Computed values

crystal & space group & system & theory & remark & result \\
\hline
O$_{10}$Sn$_{3}$Ti$_{2}$ & P4$_{2}$/mnm & - & r2SCAN & - & ρ 5.93 g cm⁻³; E$_{compound}$ − E$_{competing}$ phases 36 meV/atom; cohesive energy (E$_{coh}$) 5.59 eV/atom \\
(001) CdCu$_{2}$GeSSe$_{3}$ surface & Cm & - & r2SCAN & may be polar & surface energy 0.81 J/m² \\
CoFe$_{4}$In$_{2}$ & R$\bar{3}$m & - & r2SCAN & - & G 55 GPa; Young's modulus E 145 GPa \\
Cu$_{3}$Se$_{4}$Si & I$\bar{4}$2m & - & r2SCAN & - & K$_{0}$ 75 GPa \\
orthorhombic perovskite AlErO$_{3}$ & - & - & TASK & 4f levels left out & theoretical E$_{g}$^dir − E$_{g}$ (TASK) 0.07 eV \\
LiMnNiO$_{4}$ & Imma & - & r2SCAN & - & formation enthalpy -1.81 eV/atom \\
(103) HfMnMo surface & Imma & - & r2SCAN & - & energy of fluorine adsorption with the regularized-restored SCAN (r²SCAN) functional -2.566 eV \\
cotunnite HfO2 & Pnma & F on O's site & a hydrogen-like model (on r2SCAN's band mass) & a hydrogen-like estimate & donor ionisation energy E$_{C}$ − E$_{D}$ calculated with HSE06 0.02 eV; HSE06-calculated depth ΔE of the deepest defect level from the closer of E$_{c}$ and E$_{v}$ 0.02 eV \\